Calculated properties

We ran r2SCAN+rVV10 and r2SCAN on AgCu₂NbSe₄ (space group #111) and found that its square of the largest thickness-shear coupling factor k is 0.8 %, its largest thin-film piezoelectric coefficient e31,f is 0.13 C/m2 and its maximum thin-film energy harvesting figure of merit is 0.28 GPa.
We ran r2SCAN+rVV10 and r2SCAN on ZnInAlSe₄ (space group #82) and found that its square of the largest thickness-shear coupling factor k is 1.3 %, its largest thin-film piezoelectric coefficient e31,f is 0.19 C/m2 and its maximum thin-film energy harvesting figure of merit is 0.45 GPa.
We ran r2SCAN+U and HSE06 on CeZrF₇ (space group #4) and found that its square of the largest thickness-shear coupling factor k is 0.8 %, its largest thin-film piezoelectric coefficient e31,f is 0.13 C/m2 and its maximum thin-film energy harvesting figure of merit is 0.2 GPa.
We ran DFT-r2SCAN on La₂Mo₃O₁₂ (space group #113) and found that its square of the largest thickness-shear coupling factor k is 1.0 %, its largest thin-film piezoelectric coefficient e31,f is 0.15 C/m2 and its maximum thin-film energy harvesting figure of merit is 0.3 GPa.
We ran r2SCAN+rVV10 and r2SCAN on AgCd₂InS₄ (space group #8) and found that its square of the largest thickness-shear coupling factor k is 7.5 %, its largest thin-film piezoelectric coefficient e31,f is 0.55 C/m2 and its maximum thin-film energy harvesting figure of merit is 3.2 GPa.
When Ag₂AlBO₄ (space group #82) is calculated with DFT-r2SCAN, the square of the largest thickness-shear coupling factor k is 4.2 %, the largest thin-film piezoelectric coefficient e31,f is 0.70 C/m2 and the maximum thin-film energy harvesting figure of merit is 5.4 GPa.
We ran DFT-r2SCAN on TiMnPtAl (space group #216) and found that its square of the largest thickness-shear coupling factor k is 3.9 %, its largest thin-film piezoelectric coefficient e31,f is 1.51 C/m2 and its maximum thin-film energy harvesting figure of merit is 5.6 GPa.
When rhombohedral Ca₃SiO₅ is calculated with DFT-r2SCAN, the square of the largest thickness-shear coupling factor k is 0.2 %, the largest thin-film piezoelectric coefficient e31,f is 0.26 C/m2 and the maximum thin-film energy harvesting figure of merit is 0.5 GPa.
We ran DFT-r2SCAN on Y₆MgSi₂S₁₄ (space group #143) and found that its square of the largest thickness-shear coupling factor k is 20.7 %, its largest thin-film piezoelectric coefficient e31,f is 1.65 C/m2 and its maximum thin-film energy harvesting figure of merit is 13.0 GPa.
When half-Heusler ZrPtSn is calculated with DFT-r2SCAN, the square of the largest thickness-shear coupling factor k is 0.0 %, the largest thin-film piezoelectric coefficient e31,f is 0.02 C/m2 and the maximum thin-film energy harvesting figure of merit is 0 GPa.
When Sr₂Al₂GeO₇ (space group #4) is calculated with DFT-r2SCAN, the square of the largest thickness-shear coupling factor k is 2.4 %, the largest thin-film piezoelectric coefficient e31,f is 0.35 C/m2 and the maximum thin-film energy harvesting figure of merit is 1.7 GPa.
We ran DFT-r2SCAN on Ag2SiS3 (space group Cmc21) and found that its square of the largest thickness-shear coupling factor k is 6.2 %, its largest thin-film piezoelectric coefficient e31,f is 0.35 C/m2 and its maximum thin-film energy harvesting figure of merit is 1.6 GPa.
We ran DFT-r2SCAN on LaBi₃Ti₃O₁₂ (space group #7) and found that its square of the largest thickness-shear coupling factor k is 27.0 %, its largest thin-film piezoelectric coefficient e31,f is 3.42 C/m2 and its maximum thin-film energy harvesting figure of merit is 17.4 GPa.
When ZnCr₂SnO₆ (space group #146) is calculated with r2SCAN+U and HSE06, the square of the largest thickness-shear coupling factor k is 1.9 %, the largest thin-film piezoelectric coefficient e31,f is 0.61 C/m2 and the maximum thin-film energy harvesting figure of merit is 3.4 GPa.
When BaSrW₂O₈ (space group #119) is calculated with DFT-r2SCAN, the square of the largest thickness-shear coupling factor k is 0.4 %, the largest thin-film piezoelectric coefficient e31,f is 0.10 C/m2 and the maximum thin-film energy harvesting figure of merit is 0.16 GPa.
We ran DFT-r2SCAN on langasite-type Ba₃Ga₂Ge₄O₁₄ and found that its square of the largest thickness-shear coupling factor k is 3.2 %, its largest thin-film piezoelectric coefficient e31,f is 0.55 C/m2 and its maximum thin-film energy harvesting figure of merit is 3.3 GPa.
When RbVP₂S₇ (space group #5) is calculated with r2SCAN+rVV10 and HSE06, the square of the largest thickness-shear coupling factor k is 6.0 %, the largest thin-film piezoelectric coefficient e31,f is 0.39 C/m2 and the maximum thin-film energy harvesting figure of merit is 1.3 GPa.
When ZrTa(PO₄)₃ (space group #161) is calculated with DFT-r2SCAN, the square of the largest thickness-shear coupling factor k is 0.1 %, the largest thin-film piezoelectric coefficient e31,f is 0.11 C/m2 and the maximum thin-film energy harvesting figure of merit is 0.14 GPa.
We ran r2SCAN+U and HSE06 on Ca₂Mo₃O₈ (space group #186) and found that its square of the largest thickness-shear coupling factor k is 2.2 %, its largest thin-film piezoelectric coefficient e31,f is 0.42 C/m2 and its maximum thin-film energy harvesting figure of merit is 2.6 GPa.
When CuGaSnS₄ (space group #82) is calculated with DFT-r2SCAN, the square of the largest thickness-shear coupling factor k is 1.7 %, the largest thin-film piezoelectric coefficient e31,f is 0.29 C/m2 and the maximum thin-film energy harvesting figure of merit is 0.86 GPa.
When Cs2CdV2O6Cl2 (space group Cm) is calculated with DFT-r2SCAN, the square of the largest thickness-shear coupling factor k is 7.2 %, the largest thin-film piezoelectric coefficient e31,f is 0.50 C/m2 and the maximum thin-film energy harvesting figure of merit is 2.6 GPa.
We ran r2SCAN+rVV10 and r2SCAN on AgInSiSe4 (space group I-4) and found that its square of the largest thickness-shear coupling factor k is 2.4 %, its largest thin-film piezoelectric coefficient e31,f is 0.24 C/m2 and its maximum thin-film energy harvesting figure of merit is 0.66 GPa.
We ran r2SCAN+U and HSE06 on YBi₂MnO₆ (space group #1) and found that its square of the largest thickness-shear coupling factor k is 16.4 %, its largest thin-film piezoelectric coefficient e31,f is 3.04 C/m2 and its maximum thin-film energy harvesting figure of merit is 21.2 GPa.
We ran DFT-r2SCAN on wurtzite BP (space group P63mc) and found that its square of the largest thickness-shear coupling factor k is 0.2 %, its largest thin-film piezoelectric coefficient e31,f is 0.19 C/m2 and its maximum thin-film energy harvesting figure of merit is 0.5 GPa.